DFT results

## TlAgBaF6 [P312, trigonal]
r2SCAN results
nearest neighbours (Tl–F): 2.17 Å
nearest neighbours (Ag–F): 2.45 Å
nearest neighbours (Ba–F): 2.61 Å